Simulation summary

hafnium tungsten carbide HfWC (P3m1, trigonal) by DFT (r2SCAN) -> a-axis lattice constant 3.111 Å, length of lattice vector c 5.005 Å, ρ_calc 14.82 g/cm³, nearest-neighbor distance averaged over all atoms 2.185 Å, minimum nearest-neighbour distance 2.155 Å
FeCoNi6 (P4/mmm), neutral Co-on-Ni antisite (next to 4 Fe and 8 Ni), 32-atom cell, from the pure elements by PET-OMat-S (machine-learned potential) -> E_form 0.05 eV
hawleyite (CdS), (110) surface, film thickness 8.4 Å by rSCAN (remark: doubtful: it includes the strain energy of another functional's geometry) -> E_surf 0.44 J/m2
(100) epsilon-Cu3Sb surface, film thickness 8.6 Å by DFT-PBE -> nearest-neighbor distance averaged over all atoms 2.591 Å, film thickness measured between the outermost atomic centers 6.734 Å, minimum nearest-neighbour distance 2.534 Å
zirconium titanium nitride ZrTi2N3 (C2/m, monoclinic) by DFT-PBEsol -> E_form -1.91 eV/atom
Al5Ga2PAs6 (Cm, monoclinic) by DFT-PBE -> average electron effective mass 0.09 m_e
TiTaNbMo3 intermetallic (Cmm2, orthorhombic) by PET-OMat-S (machine-learned potential) -> minimum optical phonon frequency ω_min at the Γ point (imaginary modes negative) 50.92 cm-1
Zr5C2N3 (R-3m, rhombohedral), phosphorus atom occupying a carbon lattice site, with 25% phosphorus by DFT-PBE -> density of states within about 0.4 eV of the Fermi energy 0.297 states/eV per atom